Calculated properties

zirconium gold carbide (Zr₄AuC₃) (space group P6₃/mmc, #194), 197Au Mössbauer parameters by r²SCAN => quadrupole splitting (Au) -2.16 mm/s, field gradient Vzz (Au) -20.3 ×10²¹ V/m², field gradient's asymmetry (Au) 0.00
Ti3Rh2Pt2 (space group C2/m) by r²SCAN => field gradient Vzz (Pt) -8.61 ×10²¹ V/m², field gradient's asymmetry (Pt) 0.88
ordered W₀.₈₇₅Mo₀.₁₂₅Se₂ (space group P6̄m2, #187) by HSE06+SOC => undoped Seebeck coefficient (600 K) -41 μV/K, undoped Seebeck coefficient (900 K) -46 μV/K
pyrite-type OsTe₂, 189Os Mössbauer parameters by r²SCAN => quadrupole coupling (Os) -7.85 mm/s, field gradient Vzz (Os) -11.0 ×10²¹ V/m², field gradient's asymmetry (Os) 0.00
Na₂P₂S₆ (space group P2₁/m, #11) by r²SCAN => electron polaron mass 8.2 m_e
SrYAg (space group I4mm) by r²SCAN => plasma frequency 2.80 eV, rms Fermi velocity 3.78 ×10⁵ m/s, resistivity times mean free path 26.2 ×10⁻¹⁶ Ω m², lowest plasma frequency 2.00 eV, highest plasma frequency 3.12 eV, resistivity times mean free path along best axis 22.1 ×10⁻¹⁶ Ω m²
Ga2AlN3 (space group Imm2), interstitial Ga, in the growth that favours it most by r2SCAN with HSE06 band edges => formation energy with Fermi level in mid gap 5.01 eV
ThPt2B2C (space group I4/mmm) by r²SCAN => field gradient Vzz (C) -2.41 ×10²¹ V/m²
lead mercury protactinium bromide (PbHgPaBr₆) (space group P3̄1c, #163) by r2SCAN+rVV10 => field gradient Vzz (Pb) 0.47 ×10²¹ V/m², field gradient's asymmetry (Pb) 0.00, field gradient Vzz (Hg) 0.22 ×10²¹ V/m², field gradient's asymmetry (Hg) 0.00, quadrupole coupling size (Hg) 2.06 MHz, highest NQR line (Hg) 1.03 MHz
LaY₂In₂ intermetallic (space group P1̄, #2) by r²SCAN => field gradient Vzz (La) -5.40 ×10²¹ V/m², field gradient's asymmetry (La) 0.43, quadrupole coupling size (La) 26.9 MHz, highest NQR line (La) 5.66 MHz
BaB₂Se₄ (space group Cccm, #66), boron self-interstitial (Bᵢ) by r2SCAN+rVV10 with HSE06 band edges (remark: further charges may be stable) => transition level above valence band (+1/-1) 1.54 eV, transition level below conduction band (+1/-1) 1.00 eV
tantalum oxide (Ta₂O₅) (space group C2/m, #12) by r²SCAN => rms displacement along one axis at 0 K (Ta) 0.026 Å, rms displacement along one axis at 0 K (O) 0.059 Å
barium tin antimonide (Ba₅Sn₂Sb) (space group I4/mcm, #140) by r²SCAN => volume 43.1 Å³ per atom
MoPd₅Au₂ intermetallic (space group I4/mmm, #139) by r²SCAN => field gradient Vzz (Au) 1.96 ×10²¹ V/m², field gradient's asymmetry (Au) 0.16
pyrochlore Hf₂La₂O₇, mobile electrons by HSE06+SOC => highest power factor over relaxation time (300 K) 21 ×10¹⁰ W/(m K² s), highest power factor over relaxation time (900 K) 28 ×10¹⁰ W/(m K² s)
bismuth copper fluoride (BiCu₂F₆) (space group P1̄, #2) by r2SCAN+U => electrons per atom (filled shells, F 2p) 5.7, band centre from the valence band top (filled shells, F 2p) -5.44 eV
V₅W₄Mn intermetallic (space group P4/mmm, #123) by r²SCAN => shear modulus 67.1 GPa, Young's modulus 181 GPa, universal anisotropy index 0.73
Ti₆Fe₅Ga intermetallic (space group Immm, #71) by r2SCAN+SOC => magnetic anisotropy constant 0.028 MJ/m³, magnetic anisotropy energy 0.0058 meV per magnetic atom
V₂Co₃Ir₃ intermetallic (space group Pmmm, #47) by r2SCAN+SOC => magnetic anisotropy constant 2.57 MJ/m³, magnetic anisotropy energy 0.53 meV per magnetic atom
La₈Cu₂Au intermetallic (space group C2/m, #12) by r²SCAN => quadrupole coupling size (Au) 93.8 MHz, highest NQR line (Au) 49.1 MHz
GdIrCu intermetallic (space group Imma, #74) by r²SCAN => field gradient Vzz (Gd) -0.82 ×10²¹ V/m², quadrupole coupling size (Gd) 25.1 MHz, highest NQR line (Gd) 12.7 MHz, field gradient Vzz (Ir) -31.4 ×10²¹ V/m², field gradient's asymmetry (Ir) 0.55
MgPdPt2O6 (space group Cmmm), Pt on Pd's site, in equilibrium with the phases into which the crystal would decompose by r2SCAN with HSE06 band edges (remark: further charges may be stable) => formation energy with Fermi level at valence band top (charge +1) 0.50 eV, formation energy with Fermi level at valence band top (charge 0) 0.01 eV
ordered Ga₀.₂₅Al₀.₇₅N (space group Pmn2₁, #31) by r²SCAN (remark: signs depend on the cell's orientation) => second-harmonic coefficient (d33) -1.60 pm/V, second-harmonic coefficient (d31) -0.60 pm/V, second-harmonic coefficient (d32) -0.57 pm/V
Ba₂GeAs₂ (space group P2₁/c, #14) by r2SCAN+SOC (remark: The undoped crystal's own electrons and holes change the coefficient by 10 μV/K or more up to 10¹⁸ per cm³ at 600 K and up to 10¹⁹ at 900 K, and the second set's often at heavier doping and lower temperature too. Those values, of which some even have their sign reversed, hang on the gap, and on giving electrons and holes the same relaxation time. r2SCAN usually makes a gap too narrow. HSE06 gives these bands a gap of 0.91 eV) => undoped Seebeck coefficient (third, 300 K) 934 μV/K